First-principles data

r²SCAN on r²SCAN+rVV10 geometries run on adsorbate-free Ir(111), surface Ir atom (bonded to 9 Ir, and to O of the adsorbate; level with the adsorbate-free surface's top heavy atom) beside intact adsorbed H2O, coverage 0.98 per nm² finished: Bader charge of Ir (ground state) = 0.10 e, Bader charge of Ir (with the core hole, counting its charge) = -0.06 e